Computed values

Tb8P2Se7 (P-31m) / r2SCAN / crystallographic density Dx: 7.38 g/cm³ / formation energy with respect to competing phases: -8 meV atom⁻¹ / electronic DOS g(EF): 0.27 per eV per atom
PbRa2 (Fm-3m), (111) face / r2SCAN / electron work function: 2.0 eV
Rh2Te (Fm-3m) / a learned potential, on a structure that the potential relaxed and DFT didn't / mean atomic volume of the structure optimised with a machine-learned potential and not with DFT: 17.80 Å³ per atom / E_f (MLIP energy and geometry, not DFT-relaxed): -0.184 eV per atom / MLP-predicted formation energy with respect to competing phases for a structure relaxed by the MLP only, without DFT: 85 meV atom⁻¹
Li2CuVSe2S2 (Pmm2) / r2SCAN / modulus of rigidity: 9 GPa / elastic modulus: 23 GPa
BiSr4O3 (R-3m) / r²SCAN+rVV10 / incompressibility: 71 GPa
B6P (R-3m) / r2SCAN / cell volume per atom: 9 Å³ per atom
InNi3Ge2 (P6/mmm), compare: mixture / LDA against the same mixture relaxed again / ΔE_LDA vs. competing-phase mixture: -5 meV atom⁻¹
YSi3O (P-3m1) / r2SCAN / cell volume per atom: 18 Å³ per atom
Nb2TaN4 (I4/mmm) / PBEsol / incompressibility: 305 GPa
Cr5CuS8 (F-43m) / r2SCAN / max. atomic moment: 3.05 Bohr magnetons / saturation magnetisation μ_0M_s: 0.71 T / spin polarization ratio at the Fermi energy (absolute value): 100 % / lowest energy among non-FM spin configurations, referenced to FM: 30 meV per magnetic atom
NaNbO2 (P63/mmc), temperature: 300 / HSE06 / c-axis lattice thermal conductivity at room temperature from the Boltzmann transport equation with HSE06: 8.41 W/mK
zinc-blende MgTe, temperature: 300 / Boltzmann equation in r²SCAN+rVV10 / directionally averaged lattice thermal conductivity κL at room temperature from the r2SCAN phonon BTE: 15.29 W/mK / vdW-corrected r2SCAN phonon thermal conductivity κph in the direction of poorest heat conduction at room temperature: 15.3 W/mK / max/min LTC anisotropy at room temperature (DFT-r2SCAN + BTE): 1.00 / average phonon linewidth-to-frequency ratio at room temperature from the Boltzmann transport equation with r2SCAN: 0.83 % / coherence fraction κC/(κP + κC) at room temperature from r2SCAN BTE calculations: 0.72 %
GaSeCl (P3m1) / HSE06+D3 / E_f: -1.0 eV per atom
ZnY5Sb4 (I4/m), (001) face / r2SCAN / electron work function: 3.9 eV
SnMgO2F2 (Pmmm) / r2SCAN / E_f: -2.8 eV per atom
HgZn3Sb8 (P21), temperature: 300 / r²SCAN+rVV10 / max. principal κL (300 K, BTE, r2SCAN): 2.70 W/mK / isotopically pure average lattice thermal conductivity at room temperature (r2SCAN, BTE): 2.54 W/mK / relative weight of four-phonon processes in the scattering of heat-conducting phonons at room temperature (r2SCAN Boltzmann transport): 13.2 % / mean free path above which phonons carry half of the heat at room temperature (Boltzmann transport, r²SCAN): 182.3 nm / lattice thermal conductivity along the a axis at room temperature from the Boltzmann transport equation with r2SCAN: 2.70 W/mK / lattice thermal conductivity along the b axis at room temperature (BTE, r2SCAN): 2.68 W/mK